Computed values

crystal & space group & system & method & result \\
\hline
MgIr2Ga & P4/mmm & +0.75% biaxial strain in the (100) plane & HSE & volume 14 Å³/atom \\
Ti2W2CN3 & Pmm2 & - & PET-OMAD-S (machine-learned potential) & lowest optical phonon at the zone centre (negative if imaginary) 106.7 cm⁻¹ \\
GeLa2Ru2Si & P4mm, No. 99 & at a pressure of 8 GPa & GGA-PBEsol & theoretical band gap 0.0 eV \\
NiSiP & F-43m & on the lattice of NiAlP & r2SCAN+rVV10 & magnetic moment 0.0 μB/atom \\